Na$_{14}$O$_{16}$P$_4$Se$_3$ (P1)
functional: r2SCAN
computed E$_{gap}$: 1.51 eV

SrV3NSe4 (C2/m)
functional: r2SCAN+rVV10
density ρ: 5.24 g/cm³
formation energy with respect to competing phases: 99 meV per atom
E$_{coh}$ per atom: 4.91 eV per atom

Cl$_7$CoFeHo (C2/m)
functional: r2SCAN+U+rVV10
mean atomic volume: 22.5 A^3/atom

B$_2$BaGeO$_6$ (R$\bar{3}$c)
functional: r2SCAN+rVV10
net magnetic moment μ: 0.00 μB/atom